First-principles data

| formula | space group | case | functional | remark | result | measured |
|---|---|---|---|---|---|---|
| TaMgN2 | I4_1/amd, #141 | (101)-oriented surface, film thickness 7.7 Å | MACE-MPA-0 (machine-learned potential) | - | surface formation energy 2.01 J/m2 | - |
| ZnMg2Si | Amm2, #38 | (010)-oriented surface, film thickness 7.8 Å | BLYP | doubtful: it includes the strain energy of another functional's geometry | surface formation energy 0.57 J/m2 | - |
| La2Ni4AsPN2 | Amm2 | - | r2SCAN | - | density of states N(E) averaged over approximately EF ± 0.4 eV 0.633 states/eV per atom; mixing energy relative to LaNi2AsN and LaNi2PN in the Cmcm structure -0.588 meV atom⁻¹ | - |
| Mg2Ir3Zn6 | C2/m | - | r2SCAN | - | density of states N(E) averaged over approximately EF ± 0.4 eV 0.372 states/eV per atom | - |
| Ge3Si | I-42d | (110) surface, 7.9 Å film, hydrogen-capped | HISS | - | ionization potential 5.06 eV | - |
| ZnHf2C | P6_3/mmc, #194 | boron replacing carbon (B(C)), 1-in-8 replacement | vdW-DF-cx | - | density of states N(E) averaged over approximately EF ± 0.4 eV 0.625 states/eV per atom | - |
| Nb5Ta2 | R-3m, #166 | (10-11)-oriented surface, film thickness 7.9 Å | HSE06 | - | density of states N(E) averaged over approximately EF ± 0.2 eV 0.911 states/eV per atom | - |
| Ni4PtZr | F-43m, #216 | neutral nitrogen interstitial (N(i)), 24-atom cell, μi = μi(pure element) | HSE06 | doubtful: it includes the strain energy of another functional's geometry | E_f 1.36 eV | - |
| Cu6Ni | C2/m, #12 | - | MEAM (force field) | without LO-TO splitting | highest Γ-point phonon frequency 247 cm^-1 | - |
| Ni4AgIn | F-43m | neutral In vacancy, 24-atom cell | HSE06 | not the ground state; doubtful | density of states N(E) averaged over approximately EF ± 0.4 eV 0.650 states/eV per atom | - |
| ordered HgS0.5Te0.5 | P-4m2, #115 | chlorine replacing tellurium (Cl(Te)), 1-in-8 replacement | r2SCAN | - | a-axis lattice constant 4.415 Å; c 6.297 Å; mean dopant-site bond length (CN = 4) 2.950 Å; relative variation of the volume per atom -0.030 % | - |
| NiZr4S8 | C2/m, #12 | neutral vacancy on the sulfur sublattice (V(S)) (site 3 of 3), 26-atom cell, μi = μi(pure element) | HSE06 | doubtful: it includes the strain energy of another functional's geometry | E_f 3.53 eV | - |
| Pt3Pd2Ga | C2/m | (010) surface, 12.5 Å film | HISS | - | computed energy band gap 0.00 eV | - |
| Co2CdF6 | P-31m, #162 | (10-10)-oriented surface, film thickness 13.4 Å | HSE06 | - | conduction band minimum below the vacuum level 3.29 eV | - |
| ZnCa3 | Pnma, #62 | - | PBEsol | - | density of states N(E) averaged over approximately EF ± 0.4 eV 1.082 states/eV per atom; Hill shear modulus 9.95 GPa; Young's modulus E in the Hill approximation 26.18 GPa; polycrystalline Poisson's ratio ν (Hill average) 0.316; vL (polycrystal) 3.965 km s⁻¹; aggregate shear-wave velocity VS 2.058 km s⁻¹ | - |
| Fe3Ge2 | R-3m | - | r2SCAN | doubtful | C44 57.43 GPa; polycrystalline Poisson's ratio ν (Hill average) 0.244; vL (polycrystal) 5.430 km s⁻¹; aggregate shear-wave velocity VS 3.159 km s⁻¹; Debye characteristic temperature from elastic data 435.5 K | - |
| Pt4Ta3 | - | slab cut parallel to the (110) plane, thickness t ≈ 7 Å | PBEsol | - | density of states N(E) averaged over approximately EF ± 0.2 eV 0.643 states/eV per atom | - |
| InLaMgSr | P4mm, #99 | (110)-oriented surface, film thickness 11.1 Å | r2SCAN | - | surface formation energy 0.65 J/m2 | - |
| InLaPo2 | Amm2, #38 | neutral indium on the lanthanum site (In(La)), 24 atoms/cell | r2SCAN | - | avg. 1NN radial relaxation around the defect (+ outward, − inward) -0.009 Å; maximum host-atom displacement 0.157 Å | - |
| InIr2Hf | I4/mmm, #139 | (100)-oriented surface, film thickness 6.4 Å | MS-PBEl | doubtful: it includes the strain energy of another functional's geometry | surface formation energy 2.13 J/m2 | - |
| NaGeCl3 | R3c | - | r2SCAN | - | a-axis lattice constant 7.145 Å; c 19.95 Å | - |
| tantalum disulphide (TaS2) | R-3m, #166 | manganese replacing tantalum (Mn(Ta)), 1-in-8 replacement | optB88-vdW | doubtful | net spin magnetic moment per cell 3.716 Bohr magnetons | - |
| CdSn4Te5 | I4 | (110) surface, 7.0 Å film | r2SCAN+SOC | - | computed energy band gap 0.61 eV | - |
| K2SrThSe4 | P2/m | As substituting for Se (next to 3 K, 2 Sr and 1 Th), 1 in 16 | r2SCAN | - | net spin magnetic moment per cell 1 Bohr magnetons | - |
| Al6S2OSe6 | Imm2, #44 | - | HSE06 | - | computed energy band gap 3.84 eV | - |
| SnPbS2 | C2/m, #12 | - | r2SCAN | - | computed energy band gap 0.00 eV | SnPbS2 (Pnma): optical gap = 1.05 eV |
| Al2YbSi2 | P-3m1, #164 | (11-20)-oriented surface, film thickness 4.1 Å | r2SCAN | - | surface formation energy 1.08 J/m2 | - |
| Ni4MgAs2 | P4_2/mnm, #136 | - | SevenNet-l3i5 (machine-learned potential) | - | incompressibility 130 GPa | - |
| CuY2O4 | Cmce, #64 | - | PBEsol | - | density of states N(E) averaged over approximately EF ± 0.4 eV 0.149 states/eV per atom | - |
| SnSe3 | P2_1/m, #11 | (100)-oriented surface, film thickness 5.6 Å | HSE06 | - | computed direct band gap 0.937 eV | - |
| GaInZn2Sr | Imm2, #44 | - | r2SCAN-L | - | density of states N(E) averaged over approximately EF ± 0.2 eV 0.347 states/eV per atom | - |
| Zn7SeTe6 | R3m, #160 | sulfur replacing tellurium (S(Te)) (site 4 of 6), 1-in-18 replacement | r2SCAN | - | a-axis lattice constant 4.257 Å; c 72.89 Å; mean dopant-site bond length (CN = 4) 2.394 Å; relative variation of the volume per atom -1.726 % | - |